Relaxed structures from a DFT study of Cu(CH3C(O)CHC(CH2)O)(P(CH3)3) adsorbed on Al/Cu-terminated θ-CuAl2(101)

They can include metastable forms and reference structures, such as a clean host or a free molecule. Learned potentials proposed many of the starting structures, and made any amorphous part.

A slab (Al64C8Cu33H15O2P), relaxed in rev-vdW-DF2 with the first 40 atoms held:
123
Lattice="14.366 0 0 -5.9777 13.0633 0 0 0 25" pbc="T T F"
Al 4.841 0.175 6
Al 9.481 1.808 6
Al -0.245 3.441 6
Al 4.395 5.074 6
Al 9.035 6.707 6
Al -0.691 8.339 6
Al 3.949 9.972 6
Al 8.589 11.605 6
Cu 0.677 1.055 6.348
Cu 5.317 2.688 6.348
Cu 9.958 4.321 6.348
Cu 0.232 5.954 6.348
Cu 4.872 7.587 6.348
Cu 9.512 9.22 6.348
Cu -0.214 10.852 6.348
Cu 4.426 12.485 6.348
Al 12.49 0.901 6.696
Al 2.764 2.534 6.696
Al 7.404 4.167 6.696
Al -2.322 5.8 6.696
Al 2.318 7.433 6.696
Al 6.958 9.066 6.696
Al -2.768 10.699 6.696
Al 1.872 12.332 6.696
Al 7.045 1.556 7.896
Al 11.685 3.189 7.896
Al 1.959 4.822 7.896
Al 6.599 6.455 7.896
Al -3.127 8.088 7.896
Al 1.513 9.721 7.896
Al 6.153 11.353 7.896
Al -3.573 12.986 7.896
Cu 4.492 1.402 8.244
Cu 9.132 3.035 8.244
Cu -0.594 4.668 8.244
Cu 4.046 6.301 8.244
Cu 8.686 7.934 8.244
Cu -1.04 9.567 8.244
Cu 3.6 11.2 8.244
Cu 8.24 12.833 8.244
Al 10.077 0.643 8.619
Al 0.292 2.272 8.603
Al 4.949 3.912 8.583
Al 9.597 5.535 8.598
Al -0.148 7.175 8.585
Al 4.511 8.811 8.589
Al 9.092 10.454 8.619
Al -0.572 12.07 8.571
Al 2.714 2.494 9.729
Al 2.289 7.383 9.748
Al -2.814 10.674 9.741
Al 12.512 0.828 9.839
Al 7.386 4.106 9.751
Al -2.335 5.767 9.764
Al 6.944 9.004 9.797
Al 1.855 12.284 9.751
Cu 3.637 0.09 10.089
Cu 8.259 1.733 10.123
Cu -1.458 3.373 10.134
Cu 3.188 4.992 10.126
Cu 7.834 6.608 10.128
Cu -1.92 8.269 10.121
Cu 2.729 9.897 10.144
Cu 7.397 11.517 10.372
Al 5.73 1.523 10.478
Al 10.352 3.224 10.476
Al 0.63 4.815 10.505
Al 5.294 6.343 10.464
Al 0.167 9.693 10.492
Al 9.869 8.155 10.592
Al 4.831 11.342 10.554
Al -4.895 12.941 10.611
Al 9.928 0.643 11.599
Al 4.373 8.634 11.573
Al -0.659 12.023 11.647
Al 0.214 2.312 11.707
Al 4.857 3.815 11.689
Al 9.515 5.525 11.666
Al -0.229 7.124 11.664
Cu 7.417 0.34 12.018
Cu 12.018 2.063 12.011
Cu 2.345 3.663 12.01
Cu 6.987 5.166 12.028
Cu -2.745 6.916 12.031
Cu 1.86 8.517 12.026
Al 9.124 10.359 11.973
Cu 6.425 9.984 12.055
Cu -3.132 11.863 12.063
Al 3.222 1.356 12.245
Al 2.346 6.146 12.34
Al 6.903 7.605 12.322
Al -2.526 9.469 12.273
Al 1.816 11.011 12.327
Al 7.437 2.812 12.352
Al 12.069 4.531 12.355
Al 6.353 12.833 12.675
Cu 1.134 0.479 13.131
O 7.743 12.394 13.823
O 5.116 12.266 13.964
C 9.01 10.435 14.205
C 7.772 11.104 14.19
H -4.467 11.037 14.401
C 6.532 10.432 14.453
C 5.31 11.113 14.542
H 9.03 9.419 14.61
H 3.343 10.287 14.576
H 6.601 9.451 14.922
H 2.034 3.577 14.959
H -0.797 2.744 15.236
P 1.175 1.326 15.263
C 4.152 10.54 15.288
H 3.325 2.454 15.432
C 2.28 2.737 15.626
H 13.185 1.105 15.805
H 4.421 9.637 15.849
C -0.448 1.92 15.875
H 3.742 11.301 15.969
H -3.305 12.789 16.319
C 1.665 0.104 16.544
H -5.011 12.319 16.528
H 2.174 3.052 16.675
H -0.375 2.267 16.917
H 1.662 0.558 17.546

A slab (Al64C8Cu33H15O2P), relaxed in rev-vdW-DF2 with the first 40 atoms held:
123
Lattice="14.366 0 0 -5.9777 13.0633 0 0 0 25" pbc="T T F"
Al 4.841 0.175 6
Al 9.481 1.808 6
Al -0.245 3.441 6
Al 4.395 5.074 6
Al 9.035 6.707 6
Al -0.691 8.339 6
Al 3.949 9.972 6
Al 8.589 11.605 6
Cu 0.677 1.055 6.348
Cu 5.317 2.688 6.348
Cu 9.958 4.321 6.348
Cu 0.232 5.954 6.348
Cu 4.872 7.587 6.348
Cu 9.512 9.22 6.348
Cu -0.214 10.852 6.348
Cu 4.426 12.485 6.348
Al 12.49 0.901 6.696
Al 2.764 2.534 6.696
Al 7.404 4.167 6.696
Al -2.322 5.8 6.696
Al 2.318 7.433 6.696
Al 6.958 9.066 6.696
Al -2.768 10.699 6.696
Al 1.872 12.332 6.696
Al 7.045 1.556 7.896
Al 11.685 3.189 7.896
Al 1.959 4.822 7.896
Al 6.599 6.455 7.896
Al -3.127 8.088 7.896
Al 1.513 9.721 7.896
Al 6.153 11.353 7.896
Al -3.573 12.986 7.896
Cu 4.492 1.402 8.244
Cu 9.132 3.035 8.244
Cu -0.594 4.668 8.244
Cu 4.046 6.301 8.244
Cu 8.686 7.934 8.244
Cu -1.04 9.567 8.244
Cu 3.6 11.2 8.244
Cu 8.24 12.833 8.244
Al 10.027 0.628 8.603
Al 0.316 2.286 8.586
Al 4.961 3.915 8.585
Al 9.591 5.541 8.606
Al -0.14 7.179 8.585
Al 4.481 8.808 8.579
Al 9.108 10.453 8.587
Al -0.592 12.079 8.594
Al 12.473 0.896 9.725
Al 2.74 2.521 9.705
Al 6.928 8.992 9.717
Al -2.797 10.626 9.709
Al 7.385 4.112 9.771
Al -2.318 5.757 9.767
Al 2.293 7.384 9.768
Al 1.842 12.279 9.768
Cu 8.259 1.724 10.146
Cu -1.436 3.361 10.139
Cu 3.186 5.01 10.12
Cu 7.813 6.615 10.148
Cu 2.725 9.893 10.146
Cu 3.618 0.109 10.169
Cu -1.906 8.256 10.15
Cu 7.371 11.571 10.214
Al 5.713 1.53 10.513
Al 10.333 3.183 10.472
Al 0.606 4.767 10.531
Al 5.263 6.409 10.511
Al 9.919 8.011 10.502
Al 0.173 9.682 10.518
Al 4.813 11.33 10.532
Al 1.026 0.027 10.572
Al 4.396 8.724 11.646
Al 9.084 10.35 11.558
Al -0.647 12.01 11.639
Al 9.949 0.584 11.652
Al 4.832 3.835 11.679
Al 9.475 5.491 11.69
Al -0.227 7.109 11.666
Cu 11.98 2.009 11.944
Cu 6.526 10.063 11.935
Cu -3.188 11.716 11.93
Cu 7.423 0.346 12.045
Cu 2.312 3.647 11.956
Cu 6.953 5.221 12.047
Cu -2.751 6.869 12.049
Cu 1.878 8.508 12.045
Al 0.198 2.215 12.095
Al 2.998 1.319 12.286
Al 11.987 4.486 12.324
Al 2.315 6.115 12.343
Al 6.612 12.778 12.349
Al 7.403 2.841 12.355
Al 6.92 7.704 12.357
Al -2.798 9.352 12.354
Al 1.869 11.015 12.351
O 0.268 1.525 13.874
O 6.928 12.298 14.045
Cu 12.615 2.88 14.059
C 1.159 0.704 14.398
C 2.554 1.076 14.357
H 2.745 2.123 14.627
C 7.893 11.911 14.843
H 3.233 0.38 14.862
C -5.23 12.522 14.946
H 7.389 9.846 14.962
H 0.102 5.615 15.134
H 1.145 4.206 15.41
H -4.488 11.998 15.549
C 7.57 10.692 15.649
C 0.322 4.797 15.835
P -1.162 3.741 16.013
H 11.724 5.653 16.077
H 6.63 10.855 16.198
H 8.37 10.428 16.351
C 11.985 4.861 16.793
H 0.63 5.218 16.805
H 0.097 1.916 16.995
H 11.07 4.302 17.034
C -0.697 2.585 17.357
H 12.8 1.968 17.628
H -1.977 5.315 17.71
H -0.343 3.127 18.247

A slab (Al64C8Cu33H15O2P), relaxed in rev-vdW-DF2 with the first 40 atoms held:
123
Lattice="14.366 0 0 -5.9777 13.0633 0 0 0 25" pbc="T T F"
Al 4.841 0.175 6
Al 9.481 1.808 6
Al -0.245 3.441 6
Al 4.395 5.074 6
Al 9.035 6.707 6
Al -0.691 8.339 6
Al 3.949 9.972 6
Al 8.589 11.605 6
Cu 0.677 1.055 6.348
Cu 5.317 2.688 6.348
Cu 9.958 4.321 6.348
Cu 0.232 5.954 6.348
Cu 4.872 7.587 6.348
Cu 9.512 9.22 6.348
Cu -0.214 10.852 6.348
Cu 4.426 12.485 6.348
Al 12.49 0.901 6.696
Al 2.764 2.534 6.696
Al 7.404 4.167 6.696
Al -2.322 5.8 6.696
Al 2.318 7.433 6.696
Al 6.958 9.066 6.696
Al -2.768 10.699 6.696
Al 1.872 12.332 6.696
Al 7.045 1.556 7.896
Al 11.685 3.189 7.896
Al 1.959 4.822 7.896
Al 6.599 6.455 7.896
Al -3.127 8.088 7.896
Al 1.513 9.721 7.896
Al 6.153 11.353 7.896
Al -3.573 12.986 7.896
Cu 4.492 1.402 8.244
Cu 9.132 3.035 8.244
Cu -0.594 4.668 8.244
Cu 4.046 6.301 8.244
Cu 8.686 7.934 8.244
Cu -1.04 9.567 8.244
Cu 3.6 11.2 8.244
Cu 8.24 12.833 8.244
Al 10.082 0.644 8.6
Al 0.284 2.288 8.582
Al 4.96 3.908 8.588
Al 9.579 5.529 8.607
Al -0.126 7.186 8.582
Al 4.499 8.805 8.585
Al 9.143 10.43 8.593
Al -0.574 12.072 8.575
Al 2.738 2.508 9.738
Al -2.354 5.793 9.711
Al 7.384 4.113 9.766
Al 2.305 7.387 9.776
Al 6.939 8.991 9.759
Al -2.781 10.645 9.752
Al 1.851 12.274 9.758
Al 12.502 0.87 9.862
Cu 3.647 0.084 10.125
Cu 8.276 1.728 10.132
Cu 3.203 5.007 10.142
Cu 7.844 6.618 10.149
Cu -1.889 8.275 10.134
Cu 2.74 9.883 10.15
Cu -1.435 3.408 10.225
Cu 7.398 11.513 10.16
Al 5.738 1.518 10.508
Al 10.355 3.234 10.502
Al 0.658 4.853 10.481
Al 5.298 6.42 10.504
Al 9.916 8.073 10.502
Al 0.193 9.699 10.506
Al 4.849 11.25 10.515
Al -4.9 12.943 10.497
Al 10.009 0.542 11.481
Al 0.306 2.242 11.59
Al 4.924 3.85 11.611
Al -0.635 12.015 11.639
Al 9.592 5.502 11.705
Al -0.222 7.154 11.682
Al 4.427 8.712 11.663
Al 9.073 10.376 11.689
Cu 7.466 0.347 12.032
Cu 11.983 2.077 12.039
Cu 2.395 3.674 12.032
Cu 7.027 5.238 12.043
Cu -2.747 6.921 12.004
Cu 6.55 10.089 12.012
Cu -3.174 11.765 12.018
Cu 1.895 8.52 12.05
Al 2.83 1.205 12.209
Al 7.45 2.845 12.346
Al -2.754 9.389 12.349
Al -1.809 4.721 12.367
Al 2.341 6.141 12.365
Al 6.99 7.727 12.354
Al 1.875 11.016 12.359
Al 6.634 12.564 12.384
Cu 1.46 2.319 13.905
O 13.042 0.158 14.024
O -1.275 4.41 14.05
H 10.628 1.17 14.13
C 11.431 1.91 14.099
H 4.993 1.339 14.349
C 12.74 1.446 14.262
H 11.17 2.907 14.457
C -0.563 2.28 14.857
C -0.553 3.676 14.86
H 4.384 4.088 15.002
H -1.895 13.059 15.086
C 4.453 1.018 15.255
H 0.918 5.17 15.326
P 3.048 2.15 15.583
H -0.048 1.772 15.682
C 3.929 3.721 15.935
C 0.233 4.485 15.852
H 5.156 1.024 16.102
H 3.225 4.485 16.292
H -0.477 5.113 16.416
H 0.793 3.862 16.556
H 4.718 3.569 16.687
H 2.104 0.558 17.16
C 2.524 1.57 17.251
H 1.75 2.227 17.67
H 3.377 1.542 17.945

A slab (Al64C8Cu33H15O2P), relaxed in rev-vdW-DF2 with the first 40 atoms held:
123
Lattice="14.366 0 0 -5.9777 13.0633 0 0 0 25" pbc="T T F"
Al 4.841 0.175 6
Al 9.481 1.808 6
Al -0.245 3.441 6
Al 4.395 5.074 6
Al 9.035 6.707 6
Al -0.691 8.339 6
Al 3.949 9.972 6
Al 8.589 11.605 6
Cu 0.677 1.055 6.348
Cu 5.317 2.688 6.348
Cu 9.958 4.321 6.348
Cu 0.232 5.954 6.348
Cu 4.872 7.587 6.348
Cu 9.512 9.22 6.348
Cu -0.214 10.852 6.348
Cu 4.426 12.485 6.348
Al 12.49 0.901 6.696
Al 2.764 2.534 6.696
Al 7.404 4.167 6.696
Al -2.322 5.8 6.696
Al 2.318 7.433 6.696
Al 6.958 9.066 6.696
Al -2.768 10.699 6.696
Al 1.872 12.332 6.696
Al 7.045 1.556 7.896
Al 11.685 3.189 7.896
Al 1.959 4.822 7.896
Al 6.599 6.455 7.896
Al -3.127 8.088 7.896
Al 1.513 9.721 7.896
Al 6.153 11.353 7.896
Al -3.573 12.986 7.896
Cu 4.492 1.402 8.244
Cu 9.132 3.035 8.244
Cu -0.594 4.668 8.244
Cu 4.046 6.301 8.244
Cu 8.686 7.934 8.244
Cu -1.04 9.567 8.244
Cu 3.6 11.2 8.244
Cu 8.24 12.833 8.244
Al 10.088 0.638 8.639
Al 0.303 2.286 8.586
Al 4.939 3.905 8.588
Al 9.579 5.542 8.588
Al -0.136 7.177 8.588
Al 4.479 8.807 8.576
Al 9.112 10.458 8.619
Al -0.55 12.079 8.569
Al 2.717 2.485 9.747
Al -2.345 5.764 9.723
Al 6.922 9.004 9.737
Al -2.785 10.648 9.731
Al 12.535 0.882 9.81
Al 7.378 4.118 9.762
Al 2.288 7.371 9.774
Al 1.869 12.284 9.771
Cu 3.658 0.087 10.09
Cu 8.249 1.731 10.132
Cu 7.812 6.629 10.148
Cu -1.908 8.256 10.13
Cu -1.406 3.36 10.184
Cu 3.179 4.982 10.155
Cu 2.719 9.88 10.156
Cu 7.389 11.576 10.233
Al 10.293 3.252 10.438
Al 5.715 1.535 10.495
Al 0.643 4.766 10.519
Al 5.264 6.399 10.511
Al 9.893 8.073 10.517
Al 0.182 9.666 10.515
Al 4.791 11.277 10.491
Al -4.859 13.043 10.527
Al 9.863 0.6 11.639
Al -0.232 7.101 11.649
Al -0.618 12.018 11.595
Al 4.864 3.832 11.667
Al 9.47 5.53 11.704
Al 4.4 8.707 11.653
Al 9.077 10.397 11.69
Cu 11.881 2.06 11.92
Cu 7.397 0.352 12.044
Cu 6.966 5.228 12.045
Cu -2.764 6.892 12.021
Cu 6.52 10.082 11.97
Cu -3.07 11.744 11.981
Cu 2.35 3.63 12.059
Cu 1.878 8.501 12.055
Al 3.048 1.308 12.248
Al 11.982 4.532 12.227
Al 7.411 2.845 12.349
Al -2.743 9.357 12.308
Al 6.246 12.64 12.326
Al 2.301 6.109 12.375
Al 6.927 7.718 12.351
Al 1.865 11.015 12.355
Al 0.174 2.996 12.897
Cu -4.753 12.869 13.176
O -0.069 1.339 13.754
O -0.378 3.881 14.424
H 7.494 12.026 14.438
C 6.713 12.798 14.395
C 13.19 1.078 14.467
H -1.927 11.297 14.853
H 5.854 12.572 15.035
H -4.378 9.664 15.066
C 12.565 2.125 15.177
C -1.315 3.433 15.219
P -4.191 12.077 15.269
H -1.944 12.995 15.383
H 11.96 5.224 15.545
C -2.384 12.003 15.561
H 11.712 1.869 15.804
C -4.741 10.407 15.793
H 8.527 10.358 15.81
C -1.893 4.452 16.146
H 1.58 1.116 16.47
H -2.172 11.683 16.593
H 0.138 0.099 16.71
C 1.235 0.088 16.655
H -1.081 4.962 16.687
H -4.35 10.158 16.791
H 11.763 4.016 16.858
H -4.333 12.797 17.613
